| crystal | symmetry | theory | remark | electron band mass [m0] |
|---|---|---|---|---|
| LaTl2BiSe4 | P2/m | HSE06 | - | 0.20 |
| YHI2 | R3m | LDA | doubtful | 0.77 |
| MgPbTeSe | P-1 | r²SCAN | - | 0.27 |
| Al2SiTe | I-42d | r²SCAN | doubtful | 0.34 |